* NiPS4 (P-1): r2SCAN+rVV10 high-frequency edge of the phonon DOS 629 cm⁻¹, highest LO phonon frequency at Γ 629 cm⁻¹, phonon band centre 266 cm⁻¹, Debye temperature from the mean lattice vibrational frequency 511 K, width of the widest forbidden frequency range between phonon bands 100 cm⁻¹, ZPE 49.5 meV per atom